{"formula": "BaUSi2O8", "sg": "Cmcm", "case": "Ga substituting for Si, 1 in 4", "xc": "PBEsol+U", "net μ_spin per cell [Bohr magnetons]": 1, "highest spin moment of any atom [Bohr magnetons]": 0.180}
{"formula": "FeTa₂K₃O₉", "sg": "#164", "case": "Va_K× (site 1 of 2), simulation box of 30 atoms", "xc": "r2SCAN+rVV10", "net μ_spin per cell [Bohr magnetons]": 7, "highest spin moment of any atom [Bohr magnetons]": 2.290}
{"formula": "ilmenite CdSnO3", "sg": "R-3", "case": "Ag substituting for Sn, 25% Ag", "xc": "MVS", "net μ_spin per cell [Bohr magnetons]": 0.998, "highest spin moment of any atom [Bohr magnetons]": 0.289}
{"formula": "Ni₄Pt₃Ge₄", "sg": "#156", "case": "Fe_Pt (14-fold site), 1/9 substitution", "xc": "DFT-r2SCAN", "remark": "doubtful", "net μ_spin per cell [Bohr magnetons]": 2.032}
{"formula": "As₂Se₃ (diarsenic triselenide)", "sg": "#12", "case": "Ti_As (3-fold site), 1/12 substitution", "xc": "r2SCAN+rVV10", "net μ_spin per cell [Bohr magnetons]": 1, "highest spin moment of any atom [Bohr magnetons]": 0.773}
{"formula": "Mg6CdZnO8", "sg": "Cmmm", "case": "Cu substituting for Mg (site 2 of 2), 1 in 12", "xc": "DFT (LDA)", "net μ_spin per cell [Bohr magnetons]": 1, "highest spin moment of any atom [Bohr magnetons]": 0.579}
{"formula": "In7GaAs5Sb3", "sg": "R3m", "case": "neutral Sb vacancy (site 1 of 3), 48-atom cell", "xc": "DFT-r2SCAN", "remark": "doubtful", "net μ_spin per cell [Bohr magnetons]": 0.333, "highest spin moment of any atom [Bohr magnetons]": 0.042}
{"formula": "Fe₂Ba₃O₅Br₂", "sg": "#199", "case": "N_O (4-fold site), 1/10 substitution", "xc": "DFT-PBEsol", "remark": "not the ground state", "net μ_spin per cell [Bohr magnetons]": 15, "highest spin moment of any atom [Bohr magnetons]": 3.438}
{"formula": "cubic FeCsF₃", "case": "Hᵢ×, simulation box of 35 atoms", "xc": "DFT-HSE06", "net μ_spin per cell [Bohr magnetons]": 29, "highest spin moment of any atom [Bohr magnetons]": 3.624}
{"formula": "CrMgP₂O₇", "sg": "#5", "case": "As_P, dopant: As, 25%", "xc": "DFT-r2SCAN", "net μ_spin per cell [Bohr magnetons]": 8, "highest spin moment of any atom [Bohr magnetons]": 3.363}
{"formula": "PdK₂S₂", "sg": "#71", "case": "Sb_Pd, 1/7 substitution", "xc": "DFT-PBEsol", "net μ_spin per cell [Bohr magnetons]": 1, "highest spin moment of any atom [Bohr magnetons]": 0.210}
{"formula": "FrAsSe3", "sg": "P21", "case": "neutral Fr vacancy, 30-atom cell", "xc": "HLE17", "net μ_spin per cell [Bohr magnetons]": 0.985, "highest spin moment of any atom [Bohr magnetons]": 0.092}